Computed values

We ran DFT (PBEsol) on HfPdCuSn (No. 216) and found that its DOS near EF (about ±0.2 eV) is 0.342 states/eV per atom, its average Fermi velocity is 6.852 10⁵ m/s, its modulus of rigidity (Hill average) is 32.23 GPa, its isotropic Young's modulus in the Voigt–Reuss–Hill (VRH) scheme is 90.29 GPa, its c11 is 165.8 GPa and its c12 is 144.7 GPa.
When ordered In0.8Al0.2P0.2Sb0.8 (No. 160) is calculated with DFT (PBEsol), the DOS near EF (about ±0.2 eV) is 0.040 states/eV per atom.
We ran HISS on CoPdNi4 (No. 65) ((001) biaxial strain, ε∥ = +2.25%, ε⊥ = 0) (remark: doubtful: it relaxed to a cell whose proportions differ from the given one's by over 8%) and found that its DOS near EF (about ±0.2 eV) is 0.289 states/eV per atom, its spin polarisation of the electronic states near the Fermi level is -29.65 %, its maximum spin magnetic moment on a single atom is 2.161 μ_B, its strain energy Es is 47.78 meV/atom and its average in-plane normal stress (+ tensile, − compressive) is 3.898 GPa.
We ran DFT (PBEsol) on CrAg3S4 (No. 215) and found that its DOS near EF (about ±0.2 eV) is 0.468 states/eV per atom, its spin polarisation of the electronic states near the Fermi level is 74.59 %, its modulus of rigidity (Hill average) is 9.63 GPa, its isotropic Young's modulus in the Voigt–Reuss–Hill (VRH) scheme is 26.03 GPa, its c11 is 51.14 GPa and its c12 is 18.21 GPa.
When MnFeInGa (Pmmm) (-3% biaxial strain in the (010) plane) is calculated with DFT (LDA), the DOS near EF (about ±0.2 eV) is 0.701 states/eV per atom, the average Fermi velocity is 3.622 10⁵ m/s, the spin polarisation of the electronic states near the Fermi level is -21.11 % and the maximum spin magnetic moment on a single atom is 3.287 μ_B.
We ran rev-vdW-DF2 on Y2B (No. 166) (at the lattice parameters of Y2C) and found that its DOS near EF (about ±0.2 eV) is 1.643 states/eV per atom and its average Fermi velocity is 1.982 10⁵ m/s.
We ran DFT (r2SCAN) on MnFe2ZnN (No. 123) ((110) biaxial strain, ε = -1%) and found that its DOS near EF (about ±0.2 eV) is 0.481 states/eV per atom, its spin polarisation of the electronic states near the Fermi level is -66.85 %, its maximum spin magnetic moment on a single atom is 3.182 μ_B, its strain energy Es is 2.297 meV/atom and its average in-plane normal stress (+ tensile, − compressive) is -3.171 GPa.
We ran LAK on MoPt2-type VPt2 (No. 71) and found that its DOS near EF (about ±0.2 eV) is 0.630 states/eV per atom and its average Fermi velocity is 5.037 10⁵ m/s.
We ran TM on ordered Zr2.5Ti0.5Sn (No. 139) and found that its DOS near EF (about ±0.2 eV) is 1.230 states/eV per atom.
We ran DFT (LDA) on TaVPt6 (No. 65) ((001) biaxial strain, ε = +2.4%) and found that its DOS near EF (about ±0.2 eV) is 0.674 states/eV per atom, its spin polarisation of the electronic states near the Fermi level is 6.94 %, its maximum spin magnetic moment on a single atom is 0.342 μ_B, its strain energy Es is 27.60 meV/atom and its average in-plane normal stress (+ tensile, − compressive) is 12.32 GPa.
When TiPtS2Se2 (No. 164) (external pressure of 6 GPa) is calculated with HSE06+D3(BJ), the DOS near EF (about ±0.2 eV) is 0.133 states/eV per atom.
When Ta2WNb2C5 (No. 156) is calculated with DFT (r2SCAN), the DOS near EF (about ±0.2 eV) is 0.636 states/eV per atom.
We ran hybrid DFT (HSE06) on PdPtAgAl (No. 139) (at the lattice parameters of PdPtAgGa) and found that its DOS near EF (about ±0.2 eV) is 0.217 states/eV per atom.
We ran hybrid DFT (HSE06) on La2Al3Ge (No. 187) and found that its DOS near EF (about ±0.2 eV) is 0.356 states/eV per atom.
When Ta2W3 (No. 166) is calculated with DFT (LDA), the DOS near EF (about ±0.2 eV) is 0.473 states/eV per atom.
When Hf2ZrVN4 (No. 156) is calculated with DFT (LDA), the DOS near EF (about ±0.2 eV) is 0.503 states/eV per atom.
When ordered Hf0.5Ti0.5SeTe (No. 164) (uniaxial [11-20] strain of +1.5%) is calculated with BEEF-vdW, the DOS near EF (about ±0.2 eV) is 0.486 states/eV per atom, the strain energy Es is 1.198 meV/atom and the uniaxial stress (tension positive) is 1.086 GPa.
We ran TM on BaCu2P2 (No. 139) and found that its DOS near EF (about ±0.2 eV) is 0.484 states/eV per atom.
When LaO (I-43m) is calculated with r2SCAN+D4, the DOS near EF (about ±0.2 eV) is 0.685 states/eV per atom.
When ZrTaSi (No. 69) is calculated with optB86b-vdW, the DOS near EF (about ±0.2 eV) is 0.552 states/eV per atom and the total energy with respect to the P4/nmm structure is 41.02 meV/atom.
We ran SCAN+rVV10 on Si2GeSn (P3m1) (-3% biaxial strain in the (10-10) plane, other dimensions held) and found that its DOS near EF (about ±0.2 eV) is 0.108 states/eV per atom.
When PtTe (R3m) is calculated with HSEsol, the DOS near EF (about ±0.2 eV) is 0.343 states/eV per atom.
When ordered Cs2RbP0.5As0.5 (No. 187) is calculated with DFT (LDA), the DOS near EF (about ±0.2 eV) is 0.485 states/eV per atom.
We ran MS-B86bl on Ti2TaSn (No. 123) and found that its DOS near EF (about ±0.2 eV) is 0.678 states/eV per atom and its average Fermi velocity is 3.680 10⁵ m/s.
When Sc3Pd2Au (No. 123) (at the lattice parameters of Sc3Pd2Cu) is calculated with SG4, the DOS near EF (about ±0.2 eV) is 0.737 states/eV per atom.
When Zr2N (No. 136) (at the lattice parameters of Ti2N) is calculated with LDA (VWN), the DOS near EF (about ±0.2 eV) is 0.524 states/eV per atom.
When V6PtAl (No. 200) is calculated with optPBE-vdW, the DOS near EF (about ±0.2 eV) is 1.444 states/eV per atom.
We ran hybrid DFT (HSE06) on Ta3Ti2CN4 (No. 156) and found that its DOS near EF (about ±0.2 eV) is 0.171 states/eV per atom, its spin polarisation of the electronic states near the Fermi level is 34.14 % and its maximum spin magnetic moment on a single atom is 0.599 μ_B.
When AgAl5 (No. 164) is calculated with OFR2, the DOS near EF (about ±0.2 eV) is 0.385 states/eV per atom.
We ran DFT (PBEsol) on ordered Ba0.5Ca0.5AuBi (No. 164) (at the lattice parameters of BaCaAu2Sb2) and found that its DOS near EF (about ±0.2 eV) is 0.138 states/eV per atom.
We ran vdW-DF3-opt2 on Nb2W3Al (No. 166) (at the lattice parameters of Nb2V3Al) and found that its DOS near EF (about ±0.2 eV) is 0.466 states/eV per atom.
When MoSi (P4/nmm) (on the lattice of MoAl) is calculated with r2SCAN-L, the DOS near EF (about ±0.2 eV) is 0.349 states/eV per atom and the average Fermi velocity is 3.727 10⁵ m/s.